When La on Hf's site in HfSiO4 in I41/amd (charge +1, spin 1, about C1 symmetry, nucleus: La with 8 O at 2.31 to 2.46 Å, part of the defect, 4.84 Å from the atom with the most spin) is calculated with r2SCAN on HSE06 geometries (remark: the defect's images may have set the spin's place; the isotropic part lacks core polarization), the ¹³⁹La isotropic hyperfine coupling constant is 16.8 MHz and the anisotropic ¹³⁹La hyperfine coupling constant b (A∥ = a + 2b) is -6.30 MHz. When Cu on La's site in hexagonal La2O3 in P-3m1 (charge -1, spin 1/2, about Cs symmetry, nucleus: La with 7 O at 2.36 to 2.82 Å, 4.03 Å from the atom with the most spin, mean of 2 alike) is calculated with HSE06 (remark: hardly checked against measurements for such a metal; the isotropic part lacks core polarization), the ¹³⁹La isotropic hyperfine coupling constant is 9.39 MHz and the anisotropic ¹³⁹La hyperfine coupling constant b (A∥ = a + 2b) is 1.87 MHz.